DD-r2SCAN gives an interstitial O atom paired with a Si-on-C antisite in 4H-carborundum (at a hexagonal (h) C lattice site, total spin moment 1 μB in the -1 charge state and 0 μB in the -2 charge state) (remark: one charge is never the lowest (negative U)) a trap level E_t − E_v (−/2−) of 2.50 eV and a trap depth E_c − E_t (−/2−) of 1.01 eV.
HSE predicts that interstitial H (charge 0; as H on metal; nearest metals Zn at 1.7 Å, In at 2.2 Å, Ga at 2.7 Å, Ga at 3.1 Å and Ga at 3.2 Å) in amorphous InGaZnO4 (remark: not checked against measurements; a learned potential made the glass; the structure isn't a minimum in HSE06) has a −U/2 with U = E(q+1) + E(q−1) − 2E(q), positive if this form is never stable, counting only the hydride at -1 of 2.47 eV.
HSE gives a missing N atom paired with a C-on-N substitution in cubic boron nitride (charge -1, spin 1/2, about Cs symmetry, nucleus: B with 4 N at 1.54 to 1.57 Å, 5.16 Å from the atom with the most spin, mean of 2 alike) (remark: in a test radical the isotropic part was over 25% off the all-electron value) a boron-11 hyperfine tensor eigenvalue closest to zero of 7.05 MHz, a boron-11 HFC principal value (second largest in magnitude) of 7.25 MHz, a principal ¹¹B hyperfine coupling constant with the largest absolute value of 10.4 MHz and a core-polarization contribution to the ¹¹B isotropic hyperfine coupling constant of -0.88 MHz.
rev-vdW-DF2 gives CH2CHCH(ads) → C2H2(ads) + CH2(ads) on mixed-terminated (Co/Si) CoSi2(110) (remark: not checked against measurements) a reaction energy with each species adsorbed separately of 0.01 eV.
HSE gives Ru(i) migration in cubic yttrium(III) oxide (Ia-3) (path: the lowest for long-range travel, charge +1) (remark: a change of spin could lower the barrier; the supercell may bias an open shell's anisotropy; not checked against measurements) a minimum ∂E_m/∂ε_biax over orientations, (001) plane, tensile strain positive of -77 meV/%, a strain derivative of the migration barrier for biaxial strain in the (001) plane (tensile positive), maximum over orientations of 10 meV/%, a min. dE_m/dε over orientations (uniaxial stress ∥ [110], tensile ε > 0) of -77 meV/% and a highest change in migration barrier per unit tensile strain over all orientations, uniaxial stress along [110] of 78 meV/%.
HISS predicts that a Ta-on-Al substitution in α-aluminium oxide (μ_tot(q = +1) = 1 μB, μ_tot(q = 0) = 2 μB) (remark: such values missed their lab check) has a vertical luminescence energy for conduction-band electron capture, initial defect charge +1 of 2.08 eV, an E_abs for electron photoemission to the conduction band from q = 0 (vertical) of 4.53 eV, an E_em^vert (h⁺ capture, initial q = 0) of 4.91 eV and a vertical photoionization energy for hole emission from charge state +1 of 7.36 eV.
r2SCAN+rVV10 predicts that a surface In atom (bonded to 5 O, and to Cl of the adsorbate; 1.1 Å below the adsorbate-free surface's top heavy atom; one of 3 alike) beside reacted ZrCl4 (split into Cl3Zr (on In and O) and Cl (on In)) on clean In2O3(111) (bixbyite, space group Ia-3) (surface coverage 0.56 nm⁻²) (remark: other products may be lower) has a minimum bond distance r_min(In–O) of 2.09 Å, an In-O bond length (max) of 2.27 Å and a length of the In-Cl bond to the adsorbed species of 2.60 Å.
r2SCAN on HSE06 geometries predicts that a Pd-on-Si substitution in β-trisilicon tetranitride (spin-1/2 center with charge +1, near-Cs symmetry) has a total spin population on the N atoms of 0.63 electrons, a total spin population on the Pd atoms of 0.34 electrons and a total spin population on the Si atoms of 0.03 electrons.
HISS + transition-state theory with r2SCAN prefactors predicts that amorphous indium silicon oxide (In:Si = 14:1 in atomic ratio) with interstitial hydrogen (realization no. 6 of the 152-atom cell) (remark: a learned potential made the glass; the activation energy is too high, to judge by measurements on In-Ga-Zn oxides) has a log10 of the defect diffusivity in cm²/s, charge +1, 100 °C of -20.8, a log10 of the defect diffusivity in cm²/s, charge +1, 200 °C of -16.3, a log10 of the defect diffusivity in cm²/s, charge +1, 300 °C of -13.5 and a log10 of the defect diffusivity in cm²/s, charge +1, 400 °C of -11.6.
r2SCAN+rVV10 predicts that the etch step (*O)2SiF2 + HF(g) + NH3(g) → (*O)SiF3 + *OH + NH3(g) (HF breaking the Si-O back bond, with NH3 as the proton's relay; once the site has reacted with 1 HF) on amorphous SiO2 with an OH coverage of 4.1 nm⁻² (initial first coordination shell of one Si: F at 1.57, 1.58 Å and O at 1.59, 1.61 Å, in-plane cell area 1.45 nm²) (remark: not checked against measurements; a proton is already shared or passed in the adsorbed state; one patch of a glass that a learned potential made; one site of one small amorphous model; the surface is metastable, as it has a lower form) has a total adsorption energy of both molecules before reaction, negative if bound of -1.84 eV.
RPBE//rev-vdW-DF2 gives cyclo[CCHCHCHCH] adsorbed on Ni-terminated δ-Ni2Si(100) (axes b < a < c) precovered with 15.3 Si per nm² (cell cross-section 1.05 nm^2) (remark: the same calculation in rev-vdW-DF2 missed its lab check on clean surfaces) an E_form using CH4 gas and H2 gas as references of 6.92 eV and a coverage-induced change in adsorption energy from the clean surface (positive if weaker) of -0.04 eV.
DD-r2SCAN gives N on O's site next to N on O's site in monoclinic HfO2 (P21/c) (on the O site with 4 Hf neighbours at a mean 2.20 Å and the O site with 4 Hf neighbours at a mean 2.20 Å, net spin 0 μB at charge 0 and 1 μB at charge -1, in a metastable form at charge 0) (remark: one charge is never the lowest (negative U); a lower electronic state was found; such values missed their lab check) a Franck–Condon shift d_FC in charge state 0, from the geometry of charge state -1 of 2.34 eV, a Huang–Rhys S of the final charge state 0 after a vertical transition at the geometry of charge state -1 of 51, a ħΩ (charge 0, 0/-1 configuration coordinate) of 43 meV, a Franck–Condon shift d_FC in charge state -1, from the geometry of charge state 0 of 3.30 eV, a Huang–Rhys S of the final charge state -1 after a vertical transition at the geometry of charge state 0 of 93 and a ħΩ (charge -1, 0/-1 configuration coordinate) of 33 meV.